DFT results

Compound; Symmetry; Case; Method; Work function φ [eV]
tetragonal CuPdH(101) surface; P4/mmm; -; r2SCAN+rVV10; 5.19
tetragonal zirconium monotelluride(001) surface; P4/nmm; -; DFT-PBE; 3.62
rhombohedral PdBa3O(11-26) surface; R-3c; -; r2SCAN+rVV10; 2.43
orthorhombic IrCr(101) surface; Pmma; spin polarization neglected; DFT-r2SCAN; 4.61
rhombohedral Pt3Sr(0001) surface; R-3m; -; DFT-r2SCAN; 2.64
rhombohedral Th2CN(10-17) surface; R-3m; -; DFT-PBE; 2.25
Bf-titanium monoboride(010) surface; -; -; r2SCAN+rVV10; 3.50
BaAg; Pnma; (100) surface; DFT-r2SCAN; 2.09
ZrGaSb; I4/mmm; (001) surface; DFT-r2SCAN; 4.15
Pt3Cd; Pm-3m; (110) surface; DFT-PBE; 4.85
tetragonal BePt2B2(001) surface; I4/mmm; -; DFT-PBE; 5.59
tetragonal Tl2Pt(100) surface; I4/mcm; -; DFT-PBE; 3.55